Compound  Case  Method  Remark  IR intensity per cell with the field normal to the surface [km/mol]
hydroxylated α-cristobalite SiO2(101) (single silanols, 4.9 OH/nm²)  band of the O-H stretch of weakly hydrogen-bonded OH bonded to Hf and Si (mixed with the O-H stretch of hydrogen-bonded OH bonded to Si; one mode per cell) at the reacting site after the step O-HfCl3* + Me2NNH2 → O-HfCl2(NHNMe2)* + HCl (earlier: HfCl4 binds at O-H and loses Cl as HCl), 1.6 nm² supercell  rev-vdW-DF2  not checked against measurements; the product may have lower forms  1.0